Computed values

r2SCAN+U run on HgFeF6 (P-1) finished: largest spin moment within a sphere = 3.32 μB
r2SCAN run on Sc2Rh5CuSi2 (P4/mbm) finished: permittivity at 633 nm (ε1) = -3.6, permittivity at 633 nm (ε2) = 24
r2SCAN run on WMo2Cr3 (Cmmm) finished: mean interband ε2 from 800 to 2500 nm = 35
r2SCAN run on NdRh2Ge2 (I4/mmm) finished: electrons per atom (filled shells, Nd 5d) = 2.1, band centre from the Fermi level (filled shells, Nd 5d) = -2.77 eV, electrons per atom (filled shells, Rh 4d) = 8.3, band centre from the Fermi level (filled shells, Rh 4d) = -3.09 eV, electrons per atom (filled shells, Ge 4s) = 1.3, band centre from the Fermi level (filled shells, Ge 4s) = -9.55 eV
r2SCAN run on AgBi2CuO2S2 (P-4m2) finished: energy above hull = 38 meV/atom, cohesive energy = 3.57 eV/atom, density = 8.37 g/cm³, formation energy with spin-orbit coupling = -0.590 eV/atom
r2SCAN run on rhodium (Rh) (P6_3/mmc) finished: states at the Fermi level = 1.33 per eV per atom
r2SCAN run on BiTeO4F (C2/m) finished: energy above hull = 138 meV/atom, cohesive energy = 3.65 eV/atom, density = 5.72 g/cm³, formation energy with spin-orbit coupling = -1.163 eV/atom
r2SCAN+rVV10 shifted to the HSE06 gap run on C24H16Cl4I2N4O4Ru2 (P-1) finished: onset of direct absorption at 1 per μm = 3.21 eV, calculated onset above band gap = 0.04 eV, onset of direct absorption at 10 per μm = 3.35 eV, direct absorption at 589 nm = 0.00 per μm, efficiency of an ideal solar cell 0.5 μm thick by direct absorption = 2.6 %
r2SCAN run on Ba6IrAu3 (P2_1/c) finished: electrons per atom (filled shells, Ba 5p) = 6.0, band centre from the Fermi level (filled shells, Ba 5p) = -14.14 eV, electrons per atom (filled shells, Ir 5d) = 8.9, band centre from the Fermi level (filled shells, Ir 5d) = -1.92 eV, electrons per atom (filled shells, Au 5d) = 9.9, band centre from the Fermi level (filled shells, Au 5d) = -4.51 eV
r2SCAN shifted to the HSE06 gap run on Li3Ga(BO3)2 (P-1) finished: refractive index at long wavelengths = 1.61, electronic permittivity = 2.60, refractive index at 589 nm = 1.62, birefringence at long wavelengths = 0.076, birefringence at 589 nm = 0.079, Abbe number = 68
r2SCAN run on RbTmBeS3 (Cmcm) finished: electron mass (along a) = 0.32 m_e, electron mass (along b) = 1.2 m_e, electron mass (along c) = 1.2 m_e
r2SCAN+rVV10 run on NiVTe (P-3m1) finished: formation energy = -0.3 eV per atom